Computed values

dangling bond on a silicon atom with two Si and one O nearest neighbors, in the vicinity of the Al2O3/Si(001) interface (0.6 Å into the Si from interface 1, the upper (001) face of Si against Al2O3, total charge 0, reaction: Si-H → bare Si + H on a nearby anion) was studied in DFT-r2SCAN (remark: one path at one site in one model; the products have a lower arrangement; only H's modes are counted; the same calculation in HSE06 missed its lab check), where its ZPE correction to the forward barrier (H) equals -0.072 eV, its zero-point energy correction to the forward activation energy, with deuterium equals -0.051 eV, its ΔZPE‡_rev (H) equals -0.146 eV, its zero-point energy correction to the reverse barrier for deuterium equals -0.104 eV, its zero-point vibrational energy (ZPVE) correction to the energy of reaction, with H equals 0.074 eV and its ZPE(final state) − ZPE(initial state), D isotope equals 0.053 eV.
an N dangling bond (backed by two Ga and one Al) near the interface of Si3N4 on the polar faces of Al0.25Ga0.75N (1.0 Å into the Al0.25Ga0.75N from interface 2, the N face, (000-1), of Al0.25Ga0.75N against Si3N4, total charge 0, reaction: N-H → bare N + H on a nearby anion) was studied in DFT-r2SCAN (remark: one path at one site in one model; the bonds that change differ from those named; only H's modes are counted; not checked against measurements), where its ZPE correction to the forward barrier (H) equals -0.136 eV, its zero-point energy correction to the forward activation energy, with deuterium equals -0.096 eV, its ΔZPE‡_rev (H) equals -0.152 eV, its zero-point energy correction to the reverse barrier for deuterium equals -0.107 eV, its zero-point vibrational energy (ZPVE) correction to the energy of reaction, with H equals 0.016 eV and its ZPE(final state) − ZPE(initial state), D isotope equals 0.011 eV.
Within DFT-r2SCAN, O-vacancy defect near the interface between Al2O3 and Al0.25Ga0.75N(0001) (1.1 Å into the amorphous Al2O3 from interface 1, the Ga face, (0001), of Al0.25Ga0.75N against Al2O3, total charge +2, reaction: H in the O vacancy + H on a nearby anion → the vacancy + H2) (remark: one path at one site in one model; the reactants have a lower arrangement; only H's modes are counted, with one too many at the saddle; not checked against measurements) is found to have a ZPE correction to the forward barrier (H) of -0.113 eV, a zero-point energy correction to the forward activation energy, with deuterium of -0.080 eV, a ΔZPE‡_rev (H) of 0.005 eV, a zero-point energy correction to the reverse barrier for deuterium of 0.004 eV, a zero-point vibrational energy (ZPVE) correction to the energy of reaction, with H of -0.118 eV and a ZPE(final state) − ZPE(initial state), D isotope of -0.083 eV.